First-principles data

| compound | symmetry | theory | result |
|---|---|---|---|
| Al4Se3O2 | C2/m, No. 12 | PET-MAD-S 1.6 (machine-learned potential) | shear modulus (Hill average) 34.00 GPa; Young's modulus (Hill average) 87.66 GPa; Poisson's ratio (Hill average) 0.289; longitudinal speed of sound in a polycrystal 5.186 km/s; transverse speed of sound in a polycrystal 2.824 km/s; elastic Debye temperature 369.8 K |
| LiSr2NS | P4/mmm, No. 123 | PBEsol+D3 | shear modulus (Hill average) 44.12 GPa; Young's modulus (Hill average) 107.3 GPa; elastic constant C11 162.5 GPa; elastic constant C12 32.47 GPa; elastic constant C13 17.30 GPa; elastic constant C33 117.8 GPa |